First-principles data

transition-state theory on RPBE//r2SCAN+rVV10 run on otherwise uncovered silicon (001) surface with 2×1 periodicity, reaction CH2* → CH* + H* (decomposition of an adsorbed fragment; the group's H moves to a surface Si atom that is two bonds from its site) bridging the two atoms of one dimer (Si and Si), 2.36 nm² cell (remark: r2SCAN+rVV10 missed its lab check on barriers) finished: log10 of k in 1/s for the activated step at a temperature of 400 °C = -2.6, log10 of k in 1/s for the activated step at a temperature of 600 °C = 1.0, log10 of k in 1/s for the activated step at a temperature of 800 °C = 3.3, log10 of k in 1/s for the activated step at a temperature of 1000 °C = 4.9